DFT results

DD-PBE0 on HSE06 geometries predicts that a defect pair of a gallium vacancy and a fluorine-for-nitrogen substitution in hexagonal gallium nitride (charge 0, spin 1/2, about C1 symmetry, nucleus: Ga with 4 N at 1.94 to 1.95 Å, 4.74 Å from the atom with the most spin) (remark: rough, as it's sensitive to the k-mesh; the isotropic part lacks core polarization) has a Fermi contact term for ⁶⁹Ga of 6.48 MHz and a b(⁶⁹Ga) (axial hf term, A∥ = a + 2b) of 1.79 MHz. DFT-HSE06 predicts that a defect pair of an oxygen vacancy and a carbon-for-oxygen substitution in beta-gallium oxide in C2/m (charge +1, spin 1/2, on the O site with 3 Ga at a mean 1.91 Å and the O site with 4 Ga at a mean 2.01 Å, about Cs symmetry, nucleus: Ga with 4 O at 1.88 to 2.17 Å and 1 C at 1.91 Å, 1.91 Å from the atom with the most spin, mean of 2 alike) (remark: this charge is never the stable one; the isotropic part lacks core polarization) has a Fermi contact term for ⁶⁹Ga of -203 MHz and a b(⁶⁹Ga) (axial hf term, A∥ = a + 2b) of 4.05 MHz.